Simulation summary

r2SCAN+rVV10 run on Ba4InN (space group Cmcm) finished: net moment = 0.02 μB per atom
r²SCAN run on tetragonal WPt12Sn3 (space group P4/mmm) finished: net moment = 0.06 μB per atom
r²SCAN run on Zr5TiZn3 (space group P63/mcm) finished: net moment = 0.00 μB per atom
r²SCAN run on tetragonal Y5Ir4Pd (space group P4/mmm) finished: net moment = 0.02 μB per atom
r2SCAN+U run on monoclinic FeTiV4O12 (space group C2) finished: net moment = 0.00 μB per atom
r2SCAN+U+rVV10 run on monoclinic NaCoCl3 (space group C2/c) finished: net moment = 0.00 μB per atom
r2SCAN+U+rVV10 run on BaMnCl5 (space group Cc) finished: net moment = 0.00 μB per atom
r²SCAN run on tetragonal Mn3Pd12Zn (space group P4/mmm) finished: net moment = 0.00 μB per atom
r²SCAN run on Sr2Fe3O3S2 (space group Pbam) finished: net moment = 0.00 μB per atom
r²SCAN run on tetragonal CrCo2Pd9 (space group P4/mmm) finished: net moment = 0.00 μB per atom
r2SCAN+U run on Ba2Fe6O11 (space group Pnnm) finished: net moment = 0.00 μB per atom
r2SCAN+rVV10 run on orthorhombic CuSeCl (space group Cmce) finished: net moment = 0.00 μB per atom
r²SCAN run on monoclinic UPt2Si2 (space group C2/m) finished: net moment = 0.00 μB per atom
r²SCAN run on tetragonal FeNi12Zn3 (space group P4/mmm) finished: net moment = 0.58 μB per atom
r2SCAN+U run on monoclinic Ba3V4(PO4)6 (space group P21) finished: net moment = 0.22 μB per atom
r²SCAN run on orthorhombic UWC2 (space group Pnma) finished: net moment = 0.00 μB per atom
r²SCAN run on monoclinic Tl2Gd3Cu5S8 (space group Cm) finished: net moment = 0.00 μB per atom
r²SCAN run on tetragonal YbOs2Si2 (space group I4/mmm) finished: net moment = 0.00 μB per atom
r²SCAN run on cubic K4LiPu3O12 (space group Im-3m) finished: net moment = 0.15 μB per atom
r2SCAN+U run on orthorhombic Mn2ScO5 (space group Pbam) finished: net moment = 0.00 μB per atom
r²SCAN run on monoclinic Gd(IO3)3 (gadolinium(III) iodate) (space group P21/c) finished: net moment = 0.54 μB per atom
r²SCAN run on NiCo3As3S5 (space group R3) finished: net moment = 0.17 μB per atom
r²SCAN run on monoclinic CuCrO4 (cupric chromate) (space group C2/c) finished: net moment = 0.00 μB per atom
r²SCAN run on orthorhombic Ti6RhGa (space group Amm2) finished: net moment = 0.00 μB per atom